DFT results

Compound; Symmetry; Case; Functional; Average DOS within approximately ±0.2 eV of the Fermi level [states/eV per atom]
W3GeSi5; Fmm2, no. 42; (100) face, 9.1 Å film; r2SCAN+SOC; 0.462